Simulation summary

CH3CeO7S (P41) by r2SCAN+U -> μ_0M_s 0.081 T
Ni(OH)F (R3m) by r2SCAN+U+rVV10 -> electron effective mass m* 1.80 m0
CaYCuS3 (Pnma) by r²SCAN -> electron density-of-states effective mass 0.94 m0, N_c at 300 K 2.3e+19 cm^-3, CB1–CB2 separation 0.03 eV, effective mass (holes) 1.3 m0, effective hole mass for density of states calculations 2.6 m0, 300 K effective density of valence-band states N_V 1e+20 cm^-3
CsCdScO3 (Cmcm) by r2SCAN with spin–orbit coupling -> valence-band spin splitting 0.00 meV, VB spin-splitting coefficient α 0.00 eV Å, CB spin splitting 0.00 meV, coefficient α of the linear-in-k spin splitting in the conduction band 0.00 eV Å
Ca3Zn2Ga (P4/mmm) by r²SCAN -> ratio of absorption cross-section to particle volume for a small sphere suspended in water at wavelengths of 400 to 700 nm 29 μm²/μm³, ratio of absorption cross-section to particle volume for a small sphere suspended in water at wavelengths of 700 to 1350 nm 6.0 μm²/μm³
Mg3NpN4 (I4/mmm) by r2SCAN shifted to the HSE06 gap -> calculated energy difference ΔE (absorption onset minus band gap) 0.63 eV, direct absorption onset at α = 10 μm⁻¹ 3.22 eV, direct-transition absorption coefficient α(589 nm) 0.00 per μm, ideal solar cell efficiency for a 0.5 μm thick absorber with direct absorption only 4.2 %
Mg3Pd4In4 (Immm) by r²SCAN -> hyperbolic window width 0.00 eV, mean ε2 over 800–2500 nm (interband only, no Drude term) 47
Sc4NiAu2Zn (R-3m) by r²SCAN -> wavelength of the dip in reflectivity 400 nm, R_min at the reflectivity dip 33 %